* Si$_{4}$O$_{5}$N$_{2}$ in the amorphous state, reaction Si-O + H2O → Si-OH + H-O of one molecule with one Si-O bond, at one 1.65 Å bond picked for a low transition state, with the attacked Si bonded to 2 O and 2 N, and the leaving O to 2 Si at an angle of 91° to the bond, before the molecule comes: r2SCAN+rVV10 (remark: a learned potential made the glass) Bader effective charge of the Si being attacked 3.13 e, Bader effective charge of the departing O atom -1.62 e
* CoSi$_{2}$ [Fm$\bar{3}$m], fluorite-type structure, in tension along [100], other stresses relaxed: r2SCAN meta-GGA (remark: run without spin, though a magnetic state lies lower at the highest stress; past the first instability in r2SCAN) volume change at 15% tensile strain 4.1 %, volume change at 17.5% tensile strain 4.9 %, volume change at 20% tensile strain 5.9 %, volume change at 22.5% tensile strain 7.0 %, volume change at 25% tensile strain 8.2 %, volume change at 27.5% tensile strain 9.4 %
* β-Si$_{3}$N$_{4}$, Ti$_\text{Si}$–Si$_\text{N}$ complex, charge +3, Cs symmetry, local vibrational mode: the 3rd highest of 4, mostly of atoms other than the defect's Si, in a phonon gap: RPBE at r2SCAN's lattice (remark: its lab check passed, but had no case like this) harmonic vibrational wavenumber 792 cm^-1
* SiCl4 adsorbed on hydroxylated monoclinic ZrO2(-111), with 2.3 terminal OH, 2.3 bridging OH and 2.3 H2O per nm², coverage 0.75 per nm², reacted: split into SiCl3 (on O) and Cl (on Zr), 1 Si-Cl bond opened: RPBE-D3//r2SCAN+rVV10 (remark: not checked against measurements; other products may be lower) E$_{ads}$ for reactive adsorption from the gas phase (negative if exothermic) -1.99 eV
* Mg-Si co-doped wurtzite AlN with 12.5% Mg and 12.5% Si on the cation sites, stress-free, one quasi-random Al36Mg6Si6N48 cell, lowest unconstrained path found for polarization reversal in 48 formula units: HSE06 on r2SCAN+rVV10 geometries computed band gap E$_{g}$ (at the transition state) 4.20 eV
* adsorbed Al(CH$_{3}$)I$_{2}$ on Mo(111): rev-vdW-DF2 (remark: this method missed its lab check on binding energies) adsorption Gibbs free energy ΔG$_{ads}$(T, p) at T = 200 °C and p = 10 Pa, harmonic approximation -2.61 eV, adsorption Gibbs free energy ΔG$_{ads}$(T, p) at T = 300 °C and p = 10 Pa, harmonic approximation -2.32 eV, adsorption Gibbs free energy ΔG$_{ads}$(T, p) at T = 400 °C and p = 10 Pa, harmonic approximation -2.03 eV
* Zn(acac)* → Zn* + acac* on the Co(0001) surface, acac: acetylacetonate: rev-vdW-DF2 (remark: this method missed its lab check; the saddle is mainly another motion than the bond's breaking) activation energy from the adsorbed reactant 0.35 eV
* polar orthorhombic (Pca21) HfO2 with Cd on 6.25% of the cation sites and compensating vacancies on 3.12% of the O sites, stress-free, one quasi-random Hf30Cd2O62 cell: HSE06 on r2SCAN+rVV10 geometries (remark: not checked against measurements) computed band gap E$_{g}$ (counting any defect levels) 4.63 eV
* B3 AlSb, Na$_\text{Al}$ defect: r2SCAN+rVV10 with HSE06 band edges (remark: spin-orbit coupling matters here, and is left out) trap level E$_{t}$ − E$_{v}$ (−/2−) 0.90 eV, trap depth E$_{c}$ − E$_{t}$ (−/2−) 0.86 eV
* In-Zn-O in the amorphous phase (In:Zn at. ratio 1:5), O atom (bonded to 4 Zn at 1.93 to 2.03 Å), defect-free, quenched sample 2: LAK on r2SCAN geometries (remark: such values missed their lab check; a learned potential made the glass) ¹⁷O quadrupole coupling C_Q (eQV_zz/h) -2.02 MHz
* Ni$_{13}$Ga$_{9}$ [C2/m], r2SCAN structure, axes b < c < a: HSE06 hybrid DFT resistivity-mean free path product ρλ in the constant-λ approximation (from the orientationally averaged conductivity) 16.8 ×10⁻¹⁶ Ω m²
* Na-Ga co-doped wurtzite ZnO with 4.17% Na and 4.17% Ga on the cation sites, stress-free, one quasi-random Zn44Na2Ga2O48 cell: DFT-LDA (remark: the same calculation in r2SCAN+rVV10 missed its lab check) ε∞ (E ⊥ c) 4.90, electronic dielectric constant along [0001] 4.95